{"compound": "PtPd2CuO6", "space_group": "Cmmm, No. 65", "method": "r2SCAN+U", "interband ε2 (0.5 eV)": 3.3, "interband ε2 (0.75 eV)": 6.2, "interband ε2 (1 eV)": 9.0, "interband ε2 (1.25 eV)": 16, "interband ε2 (1.5 eV)": 15, "interband ε2 (2 eV)": 12}
{"compound": "CoO2", "space_group": "Pnma", "method": "r2SCAN+U", "electron density of states mass [m_e]": 6.2, "effective density of conduction states at 300 K [per cm³]": 3.9e+20, "distance to the next conduction band of its spin [eV]": 0.15, "hole mass [m_e]": 2.1, "hole density of states mass [m_e]": 3.4, "effective density of valence states at 300 K [per cm³]": 1.6e+20}